DFT results

Formula & Symmetry & Theory & Result \\
\hline
Ru3CuAl2 & P3m1 & PBEsol & resistivity–mean free path product in the basal plane 8.210 10⁻¹⁶ Ω m²; c-axis resistivity–mean free path product 15.02 10⁻¹⁶ Ω m²; ν$_{VRH}$ 0.348; longitudinal sound speed in the polycrystalline material 5.745 km/s; transverse acoustic velocity v$_T$ in polycrystalline form 2.776 km/s; θ$_D$^el 389.1 K \\
lithium gallium telluride (LiGaTe$_2$) & R$\bar{3}$m & r²SCAN & resistivity–mean free path product in the basal plane 31.89 10⁻¹⁶ Ω m²; c-axis resistivity–mean free path product 97.34 10⁻¹⁶ Ω m² \\
Ag-Zr-Sn compound AgZr$_2$Sn & I4/mmm & r²SCAN & resistivity–mean free path product in the basal plane 10.60 10⁻¹⁶ Ω m² \\
Lu$_3$TeS$_2$ & P$\bar{3}$m1 & PBEsol & resistivity–mean free path product in the basal plane 14.27 10⁻¹⁶ Ω m²; c-axis resistivity–mean free path product 19.92 10⁻¹⁶ Ω m²; ν$_{VRH}$ 0.300; longitudinal sound speed in the polycrystalline material 4.023 km/s; transverse acoustic velocity v$_T$ in polycrystalline form 2.149 km/s; θ$_D$^el 258.8 K \\